Simulation summary

| crystal | case | theory | remark | result |
|---|---|---|---|---|
| the aqueous cleavage of the Si-O bond of Si(OH)3-OSO2OH (a cluster model of SiO2 in sulfuric acid) by H3PO4 | 3 further explicit waters, etchant at 1 mol/L, an alternative to the lowest path found, associative path | ωB97M-V/SMD//B3LYP-D4 | this method missed its lab check | overall free-energy barrier ΔG‡ (25 °C, largest climb from the reactants or any earlier minimum) 38.2 kJ/mol |
| the aqueous cleavage of the Si-N bond of Si(NH2)3-NHSiF3 (a cluster model of silicon nitride) by HF with H3O⁺ | 3 further explicit waters, etchant at 1 mol/L, its parts already together, associative path | r2SCAN-D4/SMD//B3LYP-D4 | this method missed its lab check; probably overstates the barrier, as another protonated group would leave first; ωB97M-V's Si-N barriers are far below those from measured etch rates | overall free-energy barrier ΔG‡ (25 °C, largest climb from the reactants or any earlier minimum) 75.5 kJ/mol; decadic logarithm of the Eyring–Polanyi rate per bond in s⁻¹ at 25 °C with the pre-formed etchant complex at 1 mol dm⁻³ -0.4 |
| Si–C scission (cluster: Si(OSiH3)(OH)2-CH3, model for: low-k OSG, etchant: aq. HF2⁻) | 3 additional explicit H₂O, etchant at 1 mol L⁻¹, alternative pathway (associative) rather than the lowest found | ωB97M-V/C-PCM//B3LYP-D4 | this method missed its lab check | overall free-energy barrier ΔG‡ (25 °C, largest climb from the reactants or any earlier minimum) 165.4 kJ/mol |
| aqueous-phase reaction of NH2O⁻ with Ge(GeH3)(OH)2-GeH3 (Ge cluster model) that breaks the Ge-Ge bond | microsolvated by 3 extra waters, 1 mol/L etchant, associative route | ωB97M-V/C-PCM//B3LYP-D4 | this method missed its lab check; ωB97M-V's barriers for Ge and SiGe are far above those from measured etch rates | overall free-energy barrier ΔG‡ (25 °C, largest climb from the reactants or any earlier minimum) 67.4 kJ/mol; base-10 logarithm of the per-bond Eyring rate in s⁻¹ at 25 °C and an etchant concentration of 1 mol L⁻¹ 1.0 |
| aqueous cleavage of the B-O bond of [B(OH)3-OSiH3]⁻ (a cluster model of borosilicate glass) by acid hydrolysis with H3O⁺ | 3 additional explicit water molecules, 1 M etchant, dissociative pathway | DLPNO-CCSD(T)/CBS//B3LYP-D4 plus ωB97M-V/SMD solvation | this method missed its lab check | overall free-energy barrier ΔG‡ (25 °C, largest climb from the reactants or any earlier minimum) 35.3 kJ/mol; base-10 logarithm of the per-bond Eyring rate in s⁻¹ at 25 °C and an etchant concentration of 1 mol L⁻¹ 6.6 |
| wet-chemical oxidation of the Si-C bond in a SiOCH low-k dielectric (Si(OSiH3)3-CH3 cluster) by aqueous H2O2 | 3 additional explicit water molecules, 1 M etchant, single-step oxidation, alternative to the lowest pathway found | ωB97M-V/C-PCM//B3LYP-D4 | this method missed its lab check | overall free-energy barrier ΔG‡ (25 °C, largest climb from the reactants or any earlier minimum) 182.2 kJ/mol |
| the aqueous cleavage of the Si-N bond of Si(NH2)3-N(CH3)2 (a cluster model of SiCN) by F⁻ | 3 further explicit waters, etchant at 1 mol/L, associative path | LC-ωPBE-D3(BJ)/SMD//B3LYP-D4 | this method missed its lab check; ωB97M-V's Si-N barriers are far below those from measured etch rates | overall free-energy barrier ΔG‡ (25 °C, largest climb from the reactants or any earlier minimum) 77.1 kJ/mol; base-10 logarithm of the per-bond Eyring rate in s⁻¹ at 25 °C and an etchant concentration of 1 mol L⁻¹ -0.7 |
| the aqueous cleavage of the Si-N bond of Si(NH2)(OH)2-NH2 (a cluster model of silicon nitride) by water | 3 further explicit waters, in pure water, a second alternative to the lowest path found, associative path | DLPNO-CCSD(T)/CBS//B3LYP-D4 plus ωB97M-V/SMD solvation | this method missed its lab check; ωB97M-V's Si-N barriers are far below those from measured etch rates | overall free-energy barrier ΔG‡ (25 °C, largest climb from the reactants or any earlier minimum) 69.1 kJ/mol |
| the aqueous cleavage of the Ge-Si bond of Ge(OH)2F-SiH3 (a cluster model of SiGe) by water | 3 further explicit waters, in pure water, associative path | ωB97M-V/C-PCM//B3LYP-D4 | this method missed its lab check; ωB97M-V's barriers for Ge and SiGe are far above those from measured etch rates | overall free-energy barrier ΔG‡ (25 °C, largest climb from the reactants or any earlier minimum) 200.5 kJ/mol; log10 of the reaction rate per bond in 1/s from the Eyring equation for pure water at 25 °C -22.3 |
| H3PO4-mediated Si–N bond hydrolysis in Si(OH)3–NHCH3 (SiCN cluster model) in water | microsolvated by 3 extra waters, 1 mol/L etchant, associative route | PBE0-D3(BJ)/SMD//B3LYP-D4 | this method missed its lab check; ωB97M-V's Si-N barriers are far below those from measured etch rates | ΔG‡ at 25 °C (maximum rise in G from the reactants or any prior on- or off-path minimum) 38.7 kJ/mol; base-10 logarithm of the per-bond Eyring rate in s⁻¹ at 25 °C and an etchant concentration of 1 mol L⁻¹ 6.0 |
| aqueous-phase Si–N bond rupture by the HF2⁻ ion at a corner Si(NH2)-NH linkage (silicon nitride modelled as a Si4(NH)6 cage with H on its other corners) | microsolvated by 3 extra waters, 1 mol/L etchant, associative route | ωB97M-V/SMD//B3LYP-D4 | this method missed its lab check; ωB97M-V's Si-N barriers are far below those from measured etch rates | overall free-energy barrier ΔG‡ (25 °C, largest climb from the reactants or any earlier minimum) 38.6 kJ/mol; base-10 logarithm of the per-bond Eyring rate in s⁻¹ at 25 °C and an etchant concentration of 1 mol L⁻¹ 6.0; log10 k_Eyring (second order, per bond, k in L mol⁻¹ s⁻¹, dilute limit, 25 °C) 6.0 |
| Si–Si bond rupture on H₂O attack in aqueous medium (silicon represented by the cluster Si(SiH3)2(OH)–SiH3) | no further explicit waters, etchant at 1 mol/L, direct path with no adduct | ωB97M-V/SMD//B3LYP-D4 | this method missed its lab check | overall free-energy barrier ΔG‡ (25 °C, largest climb from the reactants or any earlier minimum) 146.4 kJ/mol; log10 of the reaction rate per bond in 1/s from the Eyring equation for pure water at 25 °C -12.8 |
| aqueous Si-N scission of Si(NH2)3-N(SiH3)2 (SiN cluster model) by 2 HF | associative route in 1 M pre-associated etchant with 3 extra explicit solvent waters | PBE0-D3(BJ)/SMD//B3LYP-D4 | this method missed its lab check; probably overstates the barrier, as another protonated group would leave first; another path, with a much lower barrier, may be taken instead; ωB97M-V's Si-N barriers are far below those from measured etch rates | overall free-energy barrier ΔG‡ (25 °C, largest climb from the reactants or any earlier minimum) 73.5 kJ/mol; decadic logarithm of the Eyring–Polanyi rate per bond in s⁻¹ at 25 °C with the pre-formed etchant complex at 1 mol dm⁻³ -0.1 |
| aqueous-phase hydrolysis of the Si-Ge linkage by water in the SiH(SiH3)2-GeH3 cluster representing SiGe | associative mechanism in pure water, 3 extra explicit H2O, alternative to the lowest-energy path found | ωB97M-V/C-PCM//B3LYP-D4 | this method missed its lab check; ωB97M-V's barriers for Ge and SiGe are far above those from measured etch rates | overall free-energy barrier ΔG‡ (25 °C, largest climb from the reactants or any earlier minimum) 145.9 kJ/mol |
| Si–N bond-breaking reaction of Si(OH)3-N(SiH3)2 (a cluster representing silicon nitride) with HF and H3PO4 in water | explicit solvation by 3 extra waters, 1 molar etchant in preassociated form, associative channel, distinct from the lowest channel identified | LC-ωPBE-D3(BJ)/SMD//B3LYP-D4 | this method missed its lab check; ωB97M-V's Si-N barriers are far below those from measured etch rates | overall free-energy barrier ΔG‡ (25 °C, largest climb from the reactants or any earlier minimum) 66.1 kJ/mol |
| Si(NH2)3-NH2 + H2SO4 reaction in water (Si–N bond breaking, silicon nitride cluster model) | associative route in 1 M pre-associated etchant with 3 extra explicit solvent waters | r2SCAN-D4/SMD//B3LYP-D4 | this method missed its lab check; ωB97M-V's Si-N barriers are far below those from measured etch rates | ΔG‡ at 25 °C (maximum rise in G from the reactants or any prior on- or off-path minimum) 42.3 kJ/mol; decadic logarithm of the Eyring–Polanyi rate per bond in s⁻¹ at 25 °C with the pre-formed etchant complex at 1 mol dm⁻³ 5.4 |
| aqueous-phase hydrolysis of the Si-O linkage by water in the Si(OH)3-OSi(OH)3 cluster representing SiO2 | model with 4 extra explicit waters, reacting associatively in pure water | PBE0-D3(BJ)/SMD//B3LYP-D4 | this method missed its lab check | overall free-energy barrier ΔG‡ (25 °C, largest climb from the reactants or any earlier minimum) 78.9 kJ/mol; log10 of the reaction rate per bond in 1/s from the Eyring equation for pure water at 25 °C -1.0 |
| the aqueous cleavage of the Si-O bond of SiH3-OH by H3PO4 | 3 further explicit waters, etchant at 1 mol/L, associative path | r2SCAN-D4/SMD//B3LYP-D4 | this method missed its lab check | overall free-energy barrier ΔG‡ (25 °C, largest climb from the reactants or any earlier minimum) 51.6 kJ/mol; base-10 logarithm of the per-bond Eyring rate in s⁻¹ at 25 °C and an etchant concentration of 1 mol L⁻¹ 3.7 |
| the aqueous cleavage of the Si-O bond of Si(OSiH3)2(OH)-OSiH3 (a cluster model of SiO2) by water (helped by acetic acid) | 3 further explicit waters, etchant at 1 mol/L, associative path | ωB97M-V/C-PCM//B3LYP-D4 | this method missed its lab check | overall free-energy barrier ΔG‡ (25 °C, largest climb from the reactants or any earlier minimum) 90.3 kJ/mol; base-10 logarithm of the per-bond Eyring rate in s⁻¹ at 25 °C and an etchant concentration of 1 mol L⁻¹ -3.0 |
| Si–O scission (cluster: Si(OSiH3)2(CH3)-OSiH3, model for: low-k OSG, etchant: aq. OH⁻) | microsolvated by 3 extra waters, 1 mol/L etchant, associative route | DLPNO-CCSD(T)/CBS//B3LYP-D4 plus ωB97M-V/SMD solvation | this method missed its lab check | overall free-energy barrier ΔG‡ (25 °C, largest climb from the reactants or any earlier minimum) 64.3 kJ/mol; base-10 logarithm of the per-bond Eyring rate in s⁻¹ at 25 °C and an etchant concentration of 1 mol L⁻¹ 1.5 |
| Si–Cl bond rupture in liquid water by H2O attack on SiH(SiH3)2–Cl (a model cluster for halogen-etched Si) | pure water, 3 explicit water molecules added, direct adduct-free alternative to the lowest pathway identified | r2SCAN-D4/SMD//B3LYP-D4 | this method missed its lab check | overall free-energy barrier ΔG‡ (25 °C, largest climb from the reactants or any earlier minimum) 32.7 kJ/mol |
| Si-Cl bond scission by HF in the halogen-etched Si model cluster Si(SiH3)3-Cl in water | microsolvated by 3 extra waters, 1 mol/L etchant, associative route | r2SCAN-D4/SMD//B3LYP-D4 | this method missed its lab check; rough, as its top isn't a saddle; a lower path may exist | overall free-energy barrier ΔG‡ (25 °C, largest climb from the reactants or any earlier minimum) 63.9 kJ/mol; base-10 logarithm of the per-bond Eyring rate in s⁻¹ at 25 °C and an etchant concentration of 1 mol L⁻¹ 1.6 |
| the aqueous cleavage of the Si-Si bond of SiH2(SiH3)-SiH3 (a cluster model of silicon) by water (helped by NH3) | 3 further explicit waters, etchant at 1 mol/L, associative path | LC-ωPBE-D3(BJ)/SMD//B3LYP-D4 | this method missed its lab check | overall free-energy barrier ΔG‡ (25 °C, largest climb from the reactants or any earlier minimum) 92.8 kJ/mol; base-10 logarithm of the per-bond Eyring rate in s⁻¹ at 25 °C and an etchant concentration of 1 mol L⁻¹ -3.5 |
| the aqueous oxidation of the Si-H bond of Si(AsH2)(SiH3)(OH)-H (a cluster model of silicon with arsenic) by HO2⁻ | 3 further explicit waters, etchant at 1 mol/L, multistep oxidation | r2SCAN-D4/SMD//B3LYP-D4 | this method missed its lab check | overall free-energy barrier ΔG‡ (25 °C, largest climb from the reactants or any earlier minimum) 33.5 kJ/mol; base-10 logarithm of the per-bond Eyring rate in s⁻¹ at 25 °C and an etchant concentration of 1 mol L⁻¹ 6.9 |
| OH⁻-induced splitting of the Si–N bond of the water-solvated silicon nitride cluster Si(NH2)2F-NHSiH3 | 1 further explicit water, etchant at 1 mol/L, associative path | ωB97M-V/C-PCM//B3LYP-D4 | this method missed its lab check; with so few waters the separated reactants lie too high, so the etchant seems too reactive; ωB97M-V's Si-N barriers are far below those from measured etch rates | overall free-energy barrier ΔG‡ (25 °C, largest climb from the reactants or any earlier minimum) 50.4 kJ/mol; base-10 logarithm of the per-bond Eyring rate in s⁻¹ at 25 °C and an etchant concentration of 1 mol L⁻¹ 4.0 |
| HF-mediated Si–Ge bond hydrolysis in SiH2(GeH3)–GeH3 (SiGe cluster model) in water | microsolvated by 3 additional H2O, c(etchant) = 1 mol/L, direct path without an adduct | ωB97M-V/SMD//B3LYP-D4 | this method missed its lab check; ωB97M-V's barriers for Ge and SiGe are far above those from measured etch rates | overall free-energy barrier ΔG‡ (25 °C, largest climb from the reactants or any earlier minimum) 124.2 kJ/mol; base-10 logarithm of the per-bond Eyring rate in s⁻¹ at 25 °C and an etchant concentration of 1 mol L⁻¹ -9.0; log10 k_Eyring (second order, per bond, k in L mol⁻¹ s⁻¹, dilute limit, 25 °C) -9.0 |
| H3PO4-mediated Si–O bond hydrolysis in Si(OSiH3)(OH)2–OSiH3 (SiO2 cluster model) in water | 3 additional explicit H₂O, etchant at 1 mol L⁻¹, alternative pathway (associative) rather than the lowest found | r2SCAN-D4/SMD//B3LYP-D4 | this method missed its lab check | overall free-energy barrier ΔG‡ (25 °C, largest climb from the reactants or any earlier minimum) 75.0 kJ/mol |
| reaction of Si(NH2)2F-NHSiH3 (SiN cluster model) with liquid water to break the Si-N bond | model with 4 extra explicit waters, reacting associatively in pure water | PBE0-D3(BJ)/SMD//B3LYP-D4 | this method missed its lab check; ωB97M-V's Si-N barriers are far below those from measured etch rates | overall free-energy barrier ΔG‡ (25 °C, largest climb from the reactants or any earlier minimum) 50.3 kJ/mol; log10 of the reaction rate per bond in 1/s from the Eyring equation for pure water at 25 °C 4.0 |
| aqueous cleavage of the Hf-N bond of Hf(NH2)3-NHHf(NH2)3 (a cluster model of a nitrogen-rich nitride of Hf) by water | 3 extra explicit H2O, pure water, hydrolysis reaction | r2SCAN-D4/SMD//B3LYP-D4 | this method missed its lab check; the metal has fewer neighbors than in many solids, so may react far more easily than its film; the metal may hold too few waters; ωB97M-V's barriers on metals are below measured ones; forms with a further bridge, which can be much lower, were left out | overall free-energy barrier ΔG‡ (25 °C, largest climb from the reactants or any earlier minimum) 44.2 kJ/mol; log10 of the reaction rate per bond in 1/s from the Eyring equation for pure water at 25 °C 5.1 |
| aqueous-phase hydrolysis of the Si-O linkage by water in the Si(OH)3-OSiH3 cluster representing SiO2 | associative mechanism in pure water, 3 extra explicit H2O, alternative to the lowest-energy path found | ωB97M-V/SMD//B3LYP-D4 | this method missed its lab check | overall free-energy barrier ΔG‡ (25 °C, largest climb from the reactants or any earlier minimum) 85.5 kJ/mol |
| aqueous cleavage of the Si-O bond of SiF2-O in the ring SiF2O(SiH2O)3 (a cluster model of SiO2) by water | model with 3 extra explicit waters, reacting associatively in pure water | PBE0-D3(BJ)/SMD//B3LYP-D4 | this method missed its lab check | overall free-energy barrier ΔG‡ (25 °C, largest climb from the reactants or any earlier minimum) 47.3 kJ/mol; log10 of the reaction rate per bond in 1/s from the Eyring equation for pure water at 25 °C 4.5 |
| the aqueous cleavage of the Si-N bond of SiH2(NH2)-NHSiH3 (a cluster model of hydrogen-rich nitride or polysilazane) by water | 3 further explicit waters, in pure water, associative path | r2SCAN-D4/SMD//B3LYP-D4 | this method missed its lab check; ωB97M-V's Si-N barriers are far below those from measured etch rates | overall free-energy barrier ΔG‡ (25 °C, largest climb from the reactants or any earlier minimum) 69.5 kJ/mol; log10 of the reaction rate per bond in 1/s from the Eyring equation for pure water at 25 °C 0.6 |